Task: estimate the DFT-r2SCAN result for the (001) surface of Cs2TiSnW2O8(AsO4)2 (space group Pm).
Answer: specific surface energy 0.28 J/m^2

Task: estimate the r²SCAN, harmonic result for MgSnO2F2 (space group Pca2_1).
Answer: one-dimensional root-mean-square displacement of tin at 298 K from r2SCAN 0.059 Å

Task: estimate the DFT-r2SCAN result for CuAuInAlTe4 (space group I-4).
Answer: calculated density 6.30 g/cm^3 and E_compound − E_competing phases 25 meV/atom

Task: estimate the DFT-r2SCAN result for Re4Ge2Si5 (space group P-4c2) (remark: with spin-orbit coupling).
Answer: E_compound − E_competing phases 55 meV/atom

Q: What does DFT-r2SCAN give for ordered CdSe0.75S0.25(120) surface (space group Pmn2_1)?
A: The specific surface energy is 0.35 J/m^2.

Q: What does DFT-r2SCAN give for Sc4TiGe2Nb2N10(0001) surface (space group P-3m1)?
A: The work function Φ is 4.89 eV.

Task: estimate the DFT-HSE06 result for LiSr2AlBi2H2 (space group P-4m2).
Answer: maximum phonon frequency ω_max at Γ (HSE06, no NAC) 819 cm⁻¹, HSE06 IIR of the most intense line 5930 km/mol per formula unit, summed intensity of all IR-active modes per unit volume with the HSE06 hybrid functional 77.68 km/mol per Å³ and HSE06 intensity of the strongest IR band as a share of the total IR intensity 42 %

Task: estimate the phonons alone in r²SCAN, at 300 K result for LuNi2Cu2Be (space group Cmmm).
Answer: r2SCAN electron mean free path at 300 K 10.8 nm

Experiment gives Re3B (Cmcm) a density of 19.4 g/cm³.
Task: estimate the DFT-r2SCAN result for Re3B (space group Cmcm).
Answer: calculated density 19.20 g/cm^3, E_compound − E_competing phases -25 meV/atom, cohesive energy 7.43 eV/atom and density of states at the Fermi level 0.54 per eV per atom

Q: What does r²SCAN+U give for LuCu6Ta7O22 (space group C2)?
A: The atomic volume is 12.0 Å³/atom.

Task: estimate the DFT-r2SCAN result for AgGaGe2P4 (space group I-4).
Answer: net spin moment 0.00 Bohr magnetons per atom

Q: What does DFT-r2SCAN give for NiCrTiS4 (space group Imma)?
A: The calculated density is 3.97 g/cm^3, the E_compound − E_competing phases is 4 meV/atom, the cohesive energy is 4.64 eV/atom and the density of states at the Fermi level is 0.12 per eV per atom.

Task: estimate the DFT-r2SCAN result for Ba9Pb16Zr8O25Se2S14(001) surface (space group I4/mmm).
Answer: ionization potential (IP) 4.19 eV

Task: estimate the DFT-r2SCAN result for Be2Mn2Al3Rh5Se16(001) surface (space group P2/m).
Answer: specific surface energy 0.59 J/m^2

Q: What does DFT-r2SCAN give for Sr2LaBiAlO4 (space group P4/nmm)?
A: The calculated Eg is 0.00 eV.

Task: estimate the DFT-r2SCAN result for the (0001) surface of Bi2CoFeO6 (space group R3).
Answer: specific surface energy 1.11 J/m^2

Q: What does Boltzmann transport at a constant relaxation time (r²SCAN's bands fitted to HSE06's, with spin-orbit coupling) give for BiCuTeSe (space group R3m) (temperature: 300, bands: hse06)?
A: The thermopower of the undoped material at 300 K is -102 uV/K.

Task: estimate the r²SCAN with the coupling to phonons result for Zr3Mo3SiC5 (space group R3m).
Answer: electronic specific heat coefficient γ calculated with r2SCAN 10.25 mJ/(mol K²)

Q: What does DFT-r2SCAN give for Mg5SnO4(BO3)2 (space group P2/m) (temperature: 300)?
A: The four-phonon contribution to the total scattering rate of heat-carrying phonons at 300 K (BTE, r2SCAN) is 9.0 % and the cutoff MFP giving half of the total lattice thermal conductivity at 300 K by the BTE with the r2SCAN meta-GGA is 27.6 nm.

Q: What does DFT-r2SCAN give for TmMn6GaGe5 (space group Cmm2) (remark: 4f moments left out)?
A: The net spin moment is 0.00 Bohr magnetons per atom.

Q: What does DFT-r2SCAN give for Hf2Ir5InB2 (space group P4/mbm)?
A: The shear elastic modulus is 125 GPa and the tensile modulus is 324 GPa.

Q: What does Meep, on r²SCAN with the gap of G0W0@r²SCAN give for SrMgZnN2 (space group P3m1) (gap: G0W0, wavelength: 193, period: 100, width: 30, height: 150)?
A: The wire-grid PER at 193 nm is 48.5 dB and the WGP transmittance at 193 nm is 27 %.

Task: estimate the DFT-r2SCAN result for Ga2AlO4 (space group C2/m) (temperature: 300).
Answer: r2SCAN Boltzmann-transport lattice thermal conductivity κl along the best-conducting direction at 300 K 32.23 W/(m K), direction-averaged phonon thermal conductivity of the isotopically pure crystal at 300 K from the Boltzmann transport equation with r2SCAN 20.40 W/(m K), four-phonon contribution to the total scattering rate of heat-carrying phonons at 300 K (BTE, r2SCAN) 4.0 %, cutoff MFP giving half of the total lattice thermal conductivity at 300 K by the BTE with the r2SCAN meta-GGA 116.3 nm, aa component of the lattice thermal conductivity tensor at 300 K (BTE with r2SCAN force constants) 14.88 W/(m K) and lattice thermal cond. κ_latt ∥ b (T = 300 K, r2SCAN, Boltzmann eq.) 32.23 W/(m K)

Q: What does r²SCAN+U, from the elastic constants give for Ta2V4O9 (space group P-3c1)?
A: The compressional wave speed in the polycrystal is 6.17 km s⁻¹, the polycrystalline transverse sound velocity is 3.14 km s⁻¹ and the Debye characteristic temperature from elastic data is 468 K.